DFT-r2SCAN gives HfTi₂NiPd₃As₄ (Pm, no. 6) an intraband plasma frequency of 0.78 eV, an rms electron group velocity at EF of 1.68 ×10⁵ m/s, a bulk resistivity × electron mean free path of 150 ×10⁻¹⁶ Ω m², a smallest principal plasma frequency of 0.48 eV, a largest principal plasma frequency of 1.03 eV and a ρλ product along the best axis of 85.4 ×10⁻¹⁶ Ω m².

DFT-r2SCAN predicts that ScRuIr₂B (P4/mmm, no. 123) has a reflectance at 450 nm of 54 %, a reflectance at 550 nm of 48 %, a reflectance at 633 nm of 45 % and a reflectance at 650 nm of 44 %.

DFT-r2SCAN gives Sc₂GaSn₃ (I4₁/amd, no. 141) an Im ε_inter at ħω = 3 eV of 17 and an Im ε_inter at ħω = 5 eV of 10.

DFT-r2SCAN gives Rh₅AuAl₄ (P4/mmm, no. 123) a volume per atom of 14 Å³ per atom.

r²SCAN+rVV10 gives MnV₂Te₆ (C2/m, no. 12) a density of states at the Fermi level of 0.46 per eV per atom.

r²SCAN+U predicts that NiIn2GeO6 (R3) has a bulk modulus divided by modulus of rigidity of 2.17, a speed of longitudinal sound waves of 6.46 km s⁻¹, a transverse acoustic velocity of 3.45 km s⁻¹, a mean sound speed of 3.85 km s⁻¹, a Debye temperature θD of 516 K and a κph,min of 1.5 W/m-K.

DFT-r2SCAN predicts that Hf₃Zr₂Mn (Cmmm, no. 65) has a minimum Hf–Mn interatomic distance of 2.58 angstrom and a minimum Hf–Zr interatomic distance of 3.06 angstrom.

DFT-HSE06 predicts that TmOI (P4/nmm) (remark: 4f levels left out) has a calculated VBM–CBM gap of 4.3 eV.